compound; symmetry; case; functional; frequency below which heat is carried in 100 nm grains (50%) [cm-1]; frequency below which heat is carried in 100 nm grains (90%) [cm-1]
BiMg2ScO6; R3; at T = 300 K; r²SCAN; 85; 268
CuNi3O4; Cmmm; at T = 600 K; r2SCAN+U; 118; 274
CuTaS3; Pnma; at T = 300 K; r²SCAN; 54; 126
MgMnInO4; P4122; at T = 300 K; r2SCAN+U; 75; 197
α-BaAlF5; -; at T = 600 K; r²SCAN; 51; 360
ordered Cd0.5Zn0.5SiAs2; I-4; at T = 600 K; r²SCAN; 53; 143
Mn6SbO12; R-3; at T = 600 K; r2SCAN+U; 66; 231
AgInTeSe; Cc; at T = 300 K; r2SCAN+rVV10; 31; 82
KPrTe2; R-3m; at 300 K; r2SCAN+rVV10; 53; 107
HfV2O6; C2/m; at T = 600 K; r2SCAN+U; 77; 652
TbH2Br; R-3m; at T = 300 K; r2SCAN+rVV10; 79; 161
Eu2MgSi2O7; P-421m; at T = 300 K; r²SCAN; 54; 377
BaNiF4; Cmc21; at 300 K; r2SCAN+U; 50; 231
Sr3YCoO6; R-3c; at 600 K; r2SCAN+U; 92; 230
CaIr(BO3)2; R-3; at T = 300 K; r²SCAN; 98; 224
Al2TeS4; I4/m; at T = 600 K; r²SCAN; 63; 235
Fe5O8; C2/m; at T = 300 K; r2SCAN+U; 91; 265
K2CuNbSe4; Fddd; at T = 300 K; r2SCAN+rVV10; 39; 119
ZrAuIn; F-43m; at 600 K; r²SCAN; 66; 136
Ca2PtGaO6; P21/c; at T = 600 K; r²SCAN; 82; 198
SrB2S4; Cccm; at T = 600 K; r²SCAN; 165; 297
SrNi2F8; C2; at T = 300 K; r2SCAN+U; 64; 349
AgBiO2; P21/m; at T = 300 K; r2SCAN+rVV10; 48; 252
La2(SeO3)3; Pnma; at T = 300 K; r²SCAN; 44; 207